According to optB86b-vdW on r2SCAN geometries, a substitutional Co dopant in hexagonal Ti (titanium) (space group No. 194) has a local magnetic moment on Co of 0.28 Bohr magnetons.